Calculated properties

| Compound | Case | Functional | Remark | Result |
|---|---|---|---|---|
| gaseous VO(OiPr)2⁺ | singlet, cation of: diisopropoxooxovanadium | ωB97X-D3(BJ) | - | Hirshfeld partial charge on vanadium 0.90 e; partial charge (Hirshfeld) of the lone O on central V -0.21 e; Hirshfeld charge on each isopropoxo ligand 0.16 e |
| gaseous V(NEtMe)4 | name: tetrakis(ethylmethylamido)vanadium | ωB97X-D3(BJ) | - | Hirshfeld partial charge on vanadium 0.42 e; Hirshfeld charge on each ethylmethylamido ligand -0.11 e; Hirshfeld spin population on the V atom 1.00; Hirshfeld spin population on each ethylmethylamido ligand 0 |
| gaseous VH2⁻ | quintet, anion of: vanadium dihydride | ωB97X-D3(BJ) | - | Hirshfeld partial charge on vanadium -0.38 e; net charge on each H atom from Hirshfeld population analysis -0.31 e; Hirshfeld spin population on the V atom 3.89; Hirshfeld spin density on each hydrogen atom 0.06 |
| gaseous VCl3(NHMe)⁺ | singlet, cation of: trichloro(methylamido)vanadium | ωB97X-D3(BJ) | the ion is at best metastable | Hirshfeld partial charge on vanadium 0.49 e; lowest Cl Hirshfeld atomic charge 0.05 e; most positive Hirshfeld charge on a single Cl atom 0.10 e; Hirshfeld charge on the methylamido ligand 0.31 e |
| gaseous V(NEtMe)2 | name: bis(ethylmethylamido)vanadium | ωB97X-D3(BJ) | - | Hirshfeld partial charge on vanadium 0.26 e; Hirshfeld charge on each ethylmethylamido ligand -0.13 e; Hirshfeld spin population on the V atom 2.83; Hirshfeld spin population on each ethylmethylamido ligand 0.09 |
| gaseous VCl⁻ | quartet, anion of: vanadium monochloride | ωB97X-D3(BJ) | - | Hirshfeld partial charge on vanadium -0.54 e; Hirshfeld partial charge on chlorine -0.46 e; Hirshfeld spin population on the V atom 2.94; Hirshfeld spin population on the Cl atom 0.06 |
| gaseous VCl3(SH) | name: trichloro(sulfanyl)vanadium | ωB97X-D3(BJ) | - | Hirshfeld partial charge on vanadium 0.31 e; net charge on each Cl atom from Hirshfeld population analysis -0.11 e; Hirshfeld charge q(SH) 0.01 e; Hirshfeld spin population on the V atom 0.97; lowest Hirshfeld spin population on a single Cl atom 0.01; maximum Hirshfeld spin population on a single Cl atom 0.05 |
| gaseous V(NMe2) | name: (dimethylamido)vanadium | ωB97X-D3(BJ) | - | Hirshfeld partial charge on vanadium 0.19 e; net charge on the dimethylamino ligand from Hirshfeld population analysis -0.19 e; Hirshfeld spin population on the V atom 3.95; Hirshfeld spin population of the NMe2 group 0.05 |
| gaseous V(NH2)3⁺ | doublet, cation of: triamidovanadium | ωB97X-D3(BJ) | - | Hirshfeld partial charge on vanadium 0.77 e; lowest Hirshfeld charge on a single amido ligand 0.06 e; most positive Hirshfeld (stockholder) charge on any NH₂ ligand 0.08 e; Hirshfeld spin population on the V atom 1.12; minimum Hirshfeld spin population on a single amido ligand -0.06; max Hirshfeld ρ_spin (one NH2 ligand) 0.00 |
| gaseous VOBr | name: bromooxovanadium | ωB97X-D3(BJ) | - | Hirshfeld partial charge on vanadium 0.64 e; Hirshfeld partial charge on oxygen -0.36 e; Hirshfeld partial charge on bromine -0.27 e; Hirshfeld spin population on the V atom 2.14; Hirshfeld spin population on the O atom -0.15; Hirshfeld spin population on the Br atom 0.02 |
| gaseous VO(NH2)3⁺ | doublet, cation of: triamidooxovanadium | ωB97X-D3(BJ) | - | Hirshfeld partial charge on vanadium 0.63 e; Hirshfeld partial charge on oxygen -0.22 e; lowest Hirshfeld charge on a single amido ligand 0.12 e; most positive Hirshfeld (stockholder) charge on any NH₂ ligand 0.35 e; Hirshfeld spin population on the V atom -0.23; Hirshfeld spin population on the O atom 0.02 |
| gaseous VF | name: vanadium monofluoride | ωB97X-D3(BJ) | - | Hirshfeld partial charge on vanadium 0.31 e; Hirshfeld partial charge on fluorine -0.31 e; Hirshfeld spin population on the V atom 3.96; Hirshfeld spin population on the F atom 0.04 |
| gaseous VO(NH2)2 | name: diamidooxovanadium | ωB97X-D3(BJ) | - | Hirshfeld partial charge on vanadium 0.55 e; Hirshfeld partial charge on oxygen -0.35 e; partial charge carried by each NH₂ moiety in the Hirshfeld scheme -0.10 e; Hirshfeld spin population on the V atom 1.06; Hirshfeld spin population on the O atom -0.05; Hirshfeld spin population per amido ligand -0.01 |
| gaseous VO(OH) | name: hydroxooxovanadium | ωB97X-D3(BJ) | - | Hirshfeld partial charge on vanadium 0.69 e; partial charge (Hirshfeld) of the lone O on central V -0.43 e; Hirshfeld (stockholder) charge of coordinated OH -0.26 e; Hirshfeld spin population on the V atom 2.12; Hirshfeld spin population on the terminal O atom bonded to the central V -0.13; Hirshfeld spin density on the hydroxide ligand 0.01 |
| gaseous VH | name: vanadium monohydride | ωB97X-D3(BJ) | - | Hirshfeld partial charge on vanadium 0.20 e; Hirshfeld partial charge on hydrogen -0.20 e; Hirshfeld spin population on the V atom 3.98; Hirshfeld spin population on the H atom 0.02 |
| gaseous VF4 | name: vanadium tetrafluoride | ωB97X-D3(BJ) | a structure keeps a stray imaginary mode | Hirshfeld partial charge on vanadium 0.76 e; net charge on each F atom from Hirshfeld population analysis -0.19 e; Hirshfeld spin population on the V atom 0.90; Hirshfeld spin density on each fluorine atom 0.03 |
| gaseous VO(OH)⁻ | quartet, anion of: hydroxooxovanadium | ωB97X-D3(BJ) | - | Hirshfeld partial charge on vanadium -0.08 e; partial charge (Hirshfeld) of the lone O on central V -0.56 e; Hirshfeld (stockholder) charge of coordinated OH -0.35 e; Hirshfeld spin population on the V atom 3.04; Hirshfeld spin population on the terminal O atom bonded to the central V -0.08; Hirshfeld spin density on the hydroxide ligand 0.03 |
| gaseous VCl4 | name: vanadium tetrachloride | ωB97X-D3(BJ) | - | Hirshfeld partial charge on vanadium 0.34 e; net charge on each Cl atom from Hirshfeld population analysis -0.09 e; Hirshfeld spin population on the V atom 0.93; Hirshfeld spin density on each chlorine atom 0.02 |
| gaseous V(SiH3)Cl3 | name: trichloro(silyl)vanadium | ωB97X-D3(BJ) | - | Hirshfeld partial charge on vanadium 0.27 e; Hirshfeld charge of the silyl group 0.04 e; lowest Cl Hirshfeld atomic charge -0.12 e; most positive Hirshfeld charge on a single Cl atom -0.07 e; Hirshfeld spin population on the V atom 1.01; silyl Hirshfeld spin population -0.06 |